Simulation summary

We ran PBE+D3(BJ) on Cs4Au6S5 [P31m] (-1% axial strain in the [11-20] direction) and found that its calculated Eg^dir is 2.313 eV.